Simulation summary

Within B2GP-PLYP-D3(BJ)//ωB97X-D3(BJ), the dissociation of HNiPr2 into NiPr2 and H in the gas phase (parent molecule: diisopropylamine) (remark: not checked against measurements) is found to have a D_0 of 3.89 eV.
the appearance of F⁺ from gaseous GaF2Cl under electron impact (co-products: GaFCl + 2 e⁻) was studied in r²SCAN-D4//ωB97X-D3(BJ) (remark: not checked against measurements), where its thermochemical onset at 0 K equals 22.60 eV.
the second transition state in the aqueous cleavage of the Si-O bond of SiH2(OSiH3)-OSiH3 (a cluster model of hydrogen silsesquioxane) by acid hydrolysis with H3O⁺ (3 further explicit waters, etchant at 1 mol/L, associative path; at this point: Si-O breaks and H transfer) was studied in ωB97M-V/SMD//B3LYP-D4, where its Wiberg bond order between the central Si and the leaving O equals 0.29, its IAO net charge q(Si) of the central atom equals 1.35 e and its IAO-derived partial atomic charge on the O being displaced equals -0.85 e.
The etch step SF4(g) → 2 F (each on 1 Al) + SF2 (on 1 N) (SF4 breaking its S-F bond) on bare (10-10) surface of AlN (0.93 nm² supercell) was studied in rev-vdW-DF2//r²SCAN+rVV10 (remark: not checked against measurements), where its ΔE (separated reactants → product) equals -5.58 eV.
Within r²SCAN+rVV10//rev-vdW-DF2, CHNH2* dissociation into NH2* and CH* on the Al/Rh-terminated RhAl(110) surface (remark: the same calculation in rev-vdW-DF2 missed its lab check) is found to have a forward barrier Ea,fwd, referenced to the adsorbed reactant of 1.01 eV.
One impact of a neutral 25 eV Ar atom on (100)-oriented silicon with 10.2 × 10¹⁴ chlorine atoms/cm² added to its bare p(2×2) asymmetric-dimer surface (incident along the normal, on a line that passes 1.55 Å from Cl 0.7 Å below the top and 1.81 Å from Cl 1.9 Å below the top, slab at 0 K) was studied in r²SCAN molecular dynamics (remark: one trajectory, not a mean), where its kinetic energy of the retained atoms at the end of the 506 fs run equals 5.21 eV, its final potential energy gain after 506 fs equals 8.12 eV and its total energy absorbed by the damping that represents the bulk at the final time of 506 fs equals 9.51 eV.
Within r²SCAN+rVV10, tetragonal (P42/nmc) Hf0.5Zr0.5O2 with Gd on 6.25% of the cation sites, Ce on 3.12% of the cation sites and compensating vacancies on 1.56% of the O sites (stress-free, one quasi-random Zr15Hf14Gd2CeO63 cell) (remark: not checked against measurements) is found to have a shortest axis of the pseudocubic unit cell of 5.102 Å, a pseudocubic lattice parameter bpc, with apc ≤ bpc ≤ cpc of 5.121 Å and a longest pseudocubic lattice parameter of 5.175 Å.
Within LAK on r²SCAN geometries, an H atom (neighbours In at 2.01 Å (which has 5 O), In at 2.02 Å (5 O); nearest O at 2.58 and 2.76 Å) at an O vacancy holding two H (charge 0; as two H on metals; the missing O was bonded to 3 In; nearest metals In at 2.0 Å, In at 2.4 Å, In at 2.5 Å, In at 2.6 Å and In at 3.1 Å) in a-InGaZnO (In:Ga:Zn = 5:1:6) (remark: such values missed their lab check, which had only other elements; a learned potential made the glass; includes a lasting rearrangement of the glass) is found to have a quadrupolar coupling C_Q(²H) of 0.042 MHz and an asymmetry parameter η of the electric field gradient tensor of 0.20.
Within r²SCAN, a Ga atom (bonded to 4 O and 1 H; to 4 O without the defect; 2.12 Å from the defect) at interstitial H (charge -1; as H on metal; nearest metals Ga at 1.6 Å, Ga at 2.1 Å, Zn at 2.9 Å, Ga at 3.2 Å and Ga at 3.2 Å) in a-InGaZnO (In:Ga:Zn = 2:1:2) (remark: such values missed their lab check; a learned potential made the glass; usually not the lowest form at this charge) is found to have a ⁷¹Ga NMR quadrupolar coupling parameter C_Q of -15.4 MHz and an asymmetry parameter η of the electric field gradient tensor of 0.58.
gaseous Ga(vinyl)2 (name: divinylgallium) was studied in ωB97M-V without VV10//ωB97X-D3(BJ) (remark: not checked against measurements), where its mean electronic polarisability at zero frequency equals 13.3 Å^3.
Within transition-state theory on r²SCAN+rVV10, the etch step (*O)3Si(OH) + H2O(g) → (*O)2Si(OH)2 + *OH (H2O breaking the Si-O back bond) on OH-covered amorphous SiO2 (4.1 nm⁻²) (initial first coordination shell of one Si: four O neighbors at 1.59, 1.61, 1.64, 1.65 Å, in-plane cell area 1.45 nm²) (remark: this method missed its lab check on barriers; a higher saddle may lie on the way; one patch of a glass that a learned potential made; one site of one small amorphous model; the surface is metastable, as it has a lower form) is found to have a log10 of the reaction rate per free site (s⁻¹) from the gas at 1 Torr and 250 °C of -7.0, a log10 of the reaction rate per free site (s⁻¹) from the gas at 1 Torr and 600 °C of -3.5, a log10 of the first-order rate constant in s⁻¹ for reaction of the adsorbed reactant at 25 °C of -14.0, a log10 of the first-order rate constant in s⁻¹ for reaction of the adsorbed reactant at 250 °C of -2.6 and a log10 of the first-order rate constant in s⁻¹ for reaction of the adsorbed reactant at 600 °C of 3.4.
N at an interstitial site in hafnium zirconate (HfZrO4) [Pc] (polar orthorhombic phase, Hf and Zr in alternate (001) planes, charge 0, spin 1/2, about C1 symmetry, nucleus: Zr with 7 O at 2.02 to 2.25 Å and 1 N at 2.89 Å, 2.89 Å from the atom with the most spin) was studied in HSE (remark: the isotropic part is numerically unsure by about 3 MHz; the isotropic part lacks core polarization), where its ⁹¹Zr isotropic hyperfine coupling constant equals -6.28 MHz.
the reaction CN* → C* + N* on Ni/Si-terminated NiSi(010) (axes b < a < c) was studied in rev-vdW-DF2 (remark: this method missed its lab check), where its forward barrier Ea,fwd, referenced to the adsorbed reactant equals 1.81 eV.
Within RPBE//rev-vdW-DF2, Al(CH3CH(CH2)CH3)Cl2 adsorbed on Al/Ni-terminated NiAl(110) (remark: the same calculation in rev-vdW-DF2 missed its lab check) is found to have an adsorption energy, with more negative values meaning stronger binding of -0.43 eV and a ΔE_form (ref. Al(s), CH4(g), HCl(g), H2(g)) of 0.63 eV.
Within r²SCAN+rVV10, 3-atom Pt nucleus on a Co(0001) substrate (best structure from the search, no reaction with the substrate) (remark: this method missed its lab check; a cluster changed between flat and heaped in this method) is found to have a −E_form per atom of the adsorbed cluster, relative to isolated adatoms (positive = stable) of 0.35 eV, a detachment energy of one atom to an isolated adatom of 0.70 eV, a formation energy per atom with respect to bulk metal of 0.38 eV and a cohesive energy per atom of the adsorbed cluster, including its bonding to the surface, vs. free atoms (positive = bound) of 5.73 eV.
Within CCSD(T)//ωB97X-D3(BJ), the gas-phase dissociative ionization e⁻ + ZrEt → Zr + C2H5⁺ + 2 e⁻ (remark: not checked against measurements; a ground state's spin is unsure; an atom's spin-orbit lowering may be too small) is found to have a thermochemical onset at 0 K of 10.48 eV.